Calculations on a neutral Hf vacancy (site 2 of 2) in Hf2ZrSiC4 [P3m1] (32-atom cell, from the pure elements) with DFT (PBEsol) yield an E_form of 8.44 eV.